YSc3AlInN6 (Pmm2) was studied in PET-OMat-S (machine-learned potential) (remark: doubtful: the cell and its end members may not have kept one structure), where its enthalpy of mixing ΔH_mix from the Pmm2 end members YSc3In2N6 and YSc3Al2N6 equals 36.87 meV atom⁻¹.